First-principles data

Calculations on the Er₅Si₃/c-BN(110) contact with r2SCAN with HSE06 band edges (remark: this method failed its lab check; 4f levels left out) yield an n-type barrier height of 2.71 eV and a p-type barrier height of 3.07 eV.
With r2SCAN+rVV10, we obtain for ZnSb₂O₆(101) (P4₂/mnm) covered by Cu₃Al(100) (Pmmn) (remark: this method failed a lab check: work of separation) an interface separation energy of 2.05 J/m2.
With r2SCAN+rVV10, we obtain for Fm-3m NbN(100) on P21/c NdSe2(100) (remark: this method failed a lab check: work of separation) an interface separation energy of 0.98 J/m2.
With HSE06 with spin–orbit coupling, we obtain for the AlAs₀.₇₅Sb₀.₂₅/Si₀.₁₂₅Ge₀.₈₇₅ interface, strained to GaAs (110) (remark: this method failed a lab check: barrier for electrons) a CBM of Si₀.₁₂₅Ge₀.₈₇₅ relative to AlAs₀.₇₅Sb₀.₂₅ of 0.172 eV.
Calculations on the Sc₂Pt/3C-SiC(110) contact with r²SCAN yield a specific interface energy γi of 1.33 J/m2.
Calculations on NiSi on ZnSe(001) with r2SCAN with HSE06 band edges (remark: this method failed a lab check: a barrier's change between two contacts on one III–V crystal; this method failed a lab check: a barrier's change between two nitrides or other such compounds on Si or Ge) yield an n-type barrier height of 0.68 eV and a p-type barrier height of 1.61 eV.
With r2SCAN+rVV10, we obtain for Co(0001) (P6₃/mmc) covered by Mg(OH)₂(0001) (P3̄m1) (remark: this method missed its lab check) a bulk static dielectric constant of the film material along the film normal of 4.10 and a bulk high-frequency dielectric constant of the film material along the film normal of 2.56.
With r2SCAN+rVV10, we obtain for Pd(111) (Fm3̄m) covered by ZrO₂(110) (Pca2₁) (remark: this method missed its lab check) a static relative permittivity of the film normal to the interface of 24.4.
With HSE06 with spin–orbit coupling, we obtain for the Si₀.₄₆₈₇₅Ge₀.₅Sn₀.₀₃₁₂₅/Ge interface, strained to Ge (001) a CBM of Ge relative to Si₀.₄₆₈₇₅Ge₀.₅Sn₀.₀₃₁₂₅ of 0.249 eV, a VBM of Si₀.₄₆₈₇₅Ge₀.₅Sn₀.₀₃₁₂₅ relative to Ge of -0.251 eV, a calculated Eg(Si₀.₄₆₈₇₅Ge₀.₅Sn₀.₀₃₁₂₅) of 0.718 eV and a calculated Eg(Ge) of 0.716 eV.
With r2SCAN+rVV10, we obtain for La(0001) (P6₃/mmc) covered by TaN(100) (Fm3̄m) an interface separation energy of 2.41 J/m2, a closest atomic contact across the interface of 2.54 Å and a contact potential difference Φ(TaN) − Φ(La) of -0.43 eV.
Calculations on LaCd(100) (Pm3̄m) covered by Co(100) (Fm3̄m) with r2SCAN+rVV10 yield an interface separation energy of 2.75 J/m2, a closest atomic contact across the interface of 2.64 Å and a contact potential difference Φ(Co) − Φ(LaCd) of 1.61 eV.
With HSE06 with spin–orbit coupling, we obtain for In0.1875Al0.1875Ga0.625P/GaAs0.5P0.5 on GaP(001) a CBM of GaAs₀.₅P₀.₅ relative to In₀.₁₈₇₅Al₀.₁₈₇₅Ga₀.₆₂₅P of 0.152 eV, a VBM of In₀.₁₈₇₅Al₀.₁₈₇₅Ga₀.₆₂₅P relative to GaAs₀.₅P₀.₅ of -0.404 eV, a calculated Eg(In₀.₁₈₇₅Al₀.₁₈₇₅Ga₀.₆₂₅P) of 2.068 eV and a calculated Eg(GaAs₀.₅P₀.₅) of 1.816 eV.
With r2SCAN with HSE06 band edges, we obtain for the Gd₃Si₅/Si(111) contact, with interfacial As (remark: this method failed its lab check; 4f levels left out) an n-type barrier height of 0.19 eV and a p-type barrier height of 0.93 eV.
With r2SCAN+rVV10, we obtain for the Ti(101̄1)/ML PtSe₂ junction (remark: the sheet didn't stay whole) a Wad (unrelaxed) of 5.696 J/m2, an interfacial spacing of 1.467 Å, a work function Φ of the contact of 4.236 eV and a vacuum level shift on adding the 2D layer of 0.904 eV.
Calculations on a film of TiO₂(112) (I4₁/amd) on InGaP₂(112) (P4̄m2) [zincblende (110)] with r2SCAN+rVV10 with HSE06 band edges yield a VBM of TiO₂ relative to InGaP₂ of -2.40 eV and a CBM of TiO₂ relative to InGaP₂ of -0.59 eV.
With a dielectric-dependent hybrid with spin–orbit coupling, we obtain for β-Al0.25Ga1.75O3/β-Ga2O3 on β-Ga2O3(001) a CBM of β-Ga₂O₃ relative to β-Al₀.₂₅Ga₁.₇₅O₃ of -0.177 eV, a calculated Eg(β-Al₀.₂₅Ga₁.₇₅O₃) of 5.231 eV and a calculated Eg(β-Ga₂O₃) of 5.041 eV.